Calculated properties

1. Sr₄Ca₁₁TiO₁₆ (I4/mmm, No. 139): r2SCAN0 D_calc 3.96 g/cm3, ΔE vs. competing phases 78 meV atom⁻¹
2. ZnGeO₃ ilmenite: HSE06 (on a learned potential's structures, which DFT didn't relax again where its forces were small, with any size correction from that potential's own relaxations, and in HSE06's lattice) HSE06 3D percolation barrier for interstitial H migration 0.844 eV
3. ThRu₃B₂ (P6/mmm, No. 191), (10-11) slab: r²SCAN surface energy per unit area 2.09 J m-2
4. SrCd (Pm-3m), (110) surface: r²SCAN surface energy per unit area 0.56 J m-2
5. NbTe₅ (Cmcm, No. 63), (0 1 0) slab: r²SCAN surface energy per unit area 0.03 J m-2
6. Ag3Au2Sn (Fddd): r²SCAN D_calc 12.66 g/cm3, ΔE vs. competing phases 49 meV atom⁻¹, energy of cohesion 3.15 eV/atom, N(E_F) 0.26 per eV per atom
7. ordered Hf₀.₅Ti₀.₅N (R-3m, No. 166): r²SCAN equilibrium crystal shape (ECS) elongation 1, equilibrium crystal shape (ECS) flatness 1.01, Wulff area ratio A_{hkl}/A_total for the dominant form 100 %, surface energy weighted by Wulff facet area fractions 1.57 J m-2, formation energy of a 5-nanometer particle -1.757 eV/atom, equilibrium morphology sphericity 0.81
8. In2V2O7 (C2/m), (010) surface: r²SCAN ionization potential (IP) 5.13 eV
9. La₄Ir₂Br (R-3m, No. 166): r2SCAN+D4 modulus of elasticity in shear 16 GPa, Young's modulus 41 GPa
10. TlScO2 (Pmmn), (001) surface: HSE06, as a correction to r2SCAN+rVV10 HSE06 E_vac − E_VBM at the most stable surface 4.69 eV, HSE06 electron affinity 3.63 eV
11. L21 Ru₂FeSi, (2 1 1) slab: r2SCAN+rVV10 work function Φ 4.50 eV
12. Cd₃BeSe₄ (P-43m, No. 215): r2SCAN+rVV10 calculated E_g 1.63 eV
13. Ca₄In₂N (I4₁/amd, No. 141), (1 1 2) slab: r²SCAN work function Φ 2.69 eV
14. CaCu₃Mn₃RuO₁₂ (R-3, No. 148), neutral vacancy on the O sublattice (VO), O-rich: r²SCAN formation energy 2.91 eV
15. TiGe₈As₇Te₂₀ (P1, No. 1): r2SCAN+rVV10 formation energy from the elements -0.06 eV/atom
16. K₂TeI₂Cl₄ (I4/m, No. 87): HSE06 calculated lowest direct bandgap 2.85 eV, calculated band gap including spin-orbit coupling 2.31 eV